Simulation summary

Pt₅Cu [C2/m, #12] by MACE-MPA-0 (machine-learned potential) (remark: without LO-TO splitting) => highest phonon wavenumber at q = 0 (without LO–TO splitting) 194 1/cm
Ca₃Pd₂Ag [P4/mmm, #123] by GGA-PBEsol (remark: without LO-TO splitting) => highest phonon wavenumber at q = 0 (without LO–TO splitting) 235 1/cm
Pt₂NiCu₉ [P3̄m1, #164] by SevenNet-0 (machine-learned potential) (remark: without LO-TO splitting) => highest phonon wavenumber at q = 0 (without LO–TO splitting) 230 1/cm
HfNi₃Zn₂ [P3̄m1, #164] by PET-OMat-S (machine-learned potential) (remark: without LO-TO splitting) => highest phonon wavenumber at q = 0 (without LO–TO splitting) 233 1/cm
ScNi5Al4 [P4/mmm] by PET-OMat-S (machine-learned potential) (remark: without LO-TO splitting) => highest phonon wavenumber at q = 0 (without LO–TO splitting) 357 1/cm
Ti₃Mo₂Zn [P4/mmm, #123] by GGA-PBEsol (remark: without LO-TO splitting) => highest phonon wavenumber at q = 0 (without LO–TO splitting) 286 1/cm
Hf2Ni2Ga [P4/mbm] by GGA-PBEsol (remark: without LO-TO splitting) => highest phonon wavenumber at q = 0 (without LO–TO splitting) 277 1/cm
IrCoGa₂ [P4/mmm, #123] by PET-OMat-S (machine-learned potential) (remark: without LO-TO splitting) => highest phonon wavenumber at q = 0 (without LO–TO splitting) 256 1/cm
V₅Au [Cmmm, #65] by GGA-PBEsol (remark: without LO-TO splitting) => highest phonon wavenumber at q = 0 (without LO–TO splitting) 292 1/cm
Y₆In₂C [Fm3̄m, #225] by MACE-MPA-0 (machine-learned potential) (remark: without LO-TO splitting) => highest phonon wavenumber at q = 0 (without LO–TO splitting) 394 1/cm
Au₆CuAl₂ [Fmmm, #69] by PET-OMat-S (machine-learned potential) (remark: without LO-TO splitting) => highest phonon wavenumber at q = 0 (without LO–TO splitting) 260 1/cm
HfCoAl₂ [Cmcm, #63] by MACE-MPA-0 (machine-learned potential) (remark: without LO-TO splitting) => highest phonon wavenumber at q = 0 (without LO–TO splitting) 374 1/cm
Ca₂BiS [R3̄m, #166] by PET-OMat-S (machine-learned potential) (remark: without LO-TO splitting) => highest phonon wavenumber at q = 0 (without LO–TO splitting) 235 1/cm
ZrAuAl₂ [Cmcm, #63] by PET-OMat-S (machine-learned potential) (remark: without LO-TO splitting) => highest phonon wavenumber at q = 0 (without LO–TO splitting) 363 1/cm
In₈GaSn₆ [R3̄, #148] by PET-OMAD-S (machine-learned potential) (remark: without LO-TO splitting) => highest phonon wavenumber at q = 0 (without LO–TO splitting) 127 1/cm
HfZrMoZn [P4mm, #99] by MACE-MPA-0 (machine-learned potential) (remark: without LO-TO splitting) => highest phonon wavenumber at q = 0 (without LO–TO splitting) 172 1/cm